DFT results

Task: estimate the PBE+D3(BJ) result for Hf2Se3S (space group P-3m1).
Answer: shear modulus (VRH average) 27.08 GPa, polycrystalline Young's modulus (Hill) 65.35 GPa, C11 126.2 GPa, C12 24.19 GPa, C13 8.50 GPa and C33 45.00 GPa

Task: estimate the PET-OMat-S (machine-learned potential) result for Ta4Nb4C5P3 (space group Cm).
Answer: shear modulus (VRH average) 80.43 GPa, polycrystalline Young's modulus (Hill) 213.8 GPa, largest normal-mode wavenumber at the simulation cell's Brillouin-zone center 532.8 cm-1 and energy of mixing ΔE_mix (reference states: TaNbP2 and TaNbC2, both in space group Pmm2) 176.6 meV/atom

Task: estimate the MACE-MPA-0 (machine-learned potential) result for ordered Ge0.5SiSn0.5C (space group P3m1).
Answer: shear modulus (VRH average) 34.78 GPa, polycrystalline Young's modulus (Hill) 93.87 GPa, C11 153.8 GPa, C12 75.39 GPa, C13 72.98 GPa and C33 188.4 GPa

Task: estimate the PET-OMat-S (machine-learned potential) result for Y2Sc2InN5 (space group I4/mmm).
Answer: shear modulus (VRH average) 112.0 GPa, polycrystalline Young's modulus (Hill) 273.5 GPa, C11 318.3 GPa, C12 64.78 GPa, C13 100.1 GPa and C33 304.0 GPa

Task: estimate the EAM (force field) result for Co4NiPt2Cu5 (space group Pmm2).
Answer: shear modulus (VRH average) 55.55 GPa, polycrystalline Young's modulus (Hill) 149.6 GPa, largest normal-mode wavenumber at the simulation cell's Brillouin-zone center 293.0 cm-1, energy of mixing ΔE_mix (reference states: Co4Ni3Cu5 and Co4Pt3Cu5, both in space group Pmm2) -16.98 meV/atom, Voigt-Reuss-Hill Poisson ratio ν_VRH 0.346 and polycrystalline longitudinal sound velocity 4.455 km/s

Task: estimate the PBE+D3(BJ) result for BiSbSeTe2 (space group R3m).
Answer: shear modulus (VRH average) 24.43 GPa, polycrystalline Young's modulus (Hill) 60.55 GPa, C11 82.58 GPa, C12 19.95 GPa and C13 26.13 GPa

Q: What does PET-MAD-S 1.6 (machine-learned potential) give for ordered HgSe0.25S0.75 (space group P-43m)?
A: The shear modulus (VRH average) is 12.52 GPa, the polycrystalline Young's modulus (Hill) is 34.76 GPa, the energy of mixing ΔE_mix (reference states: HgSe and HgS, both in space group F-43m) is 3.914 meV/atom, the Voigt-Reuss-Hill Poisson ratio ν_VRH is 0.388, the polycrystalline longitudinal sound velocity is 3.017 km/s and the polycrystalline shear wave velocity is 1.291 km/s.

Task: estimate the PBE+D3(BJ) result for CdI2-type HfS2.
Answer: shear modulus (VRH average) 28.34 GPa, polycrystalline Young's modulus (Hill) 68.51 GPa, C11 144.1 GPa, C12 26.02 GPa, C13 8.04 GPa and C33 43.24 GPa

Task: estimate the MACE-MPA-0+D3(BJ) (machine-learned potential) result for Sc2GeSiO7 (space group Cm).
Answer: shear modulus (VRH average) 58.99 GPa, polycrystalline Young's modulus (Hill) 156.2 GPa, Voigt-Reuss-Hill Poisson ratio ν_VRH 0.324, polycrystalline longitudinal sound velocity 7.757 km/s, polycrystalline shear wave velocity 3.958 km/s and elastic Debye temperature θD 574.6 K

Q: What does MACE-MPA-0 (machine-learned potential) give for PdNi (space group C2/m)?
A: The shear modulus (VRH average) is 51.44 GPa, the polycrystalline Young's modulus (Hill) is 140.1 GPa, the Voigt-Reuss-Hill Poisson ratio ν_VRH is 0.361, the polycrystalline longitudinal sound velocity is 4.792 km/s, the polycrystalline shear wave velocity is 2.233 km/s and the elastic Debye temperature θD is 316.0 K.

Task: estimate the SevenNet-0 (machine-learned potential) result for ordered Cd0.8Zn0.2Se (space group I-4m2).
Answer: shear modulus (VRH average) 14.21 GPa, polycrystalline Young's modulus (Hill) 38.71 GPa, C11 70.05 GPa, C12 29.39 GPa, C13 40.95 GPa and C33 59.15 GPa

Task: estimate the MACE-MPA-0 (machine-learned potential) result for Ni2Cu5 (space group C2/m).
Answer: shear modulus (VRH average) 55.65 GPa and polycrystalline Young's modulus (Hill) 147.8 GPa